DFT results

Formula & Space group & Method & Net moment [μB per atom] \\
\hline
CsScTe2 & R-3m & r2SCAN+rVV10 & 0.00 \\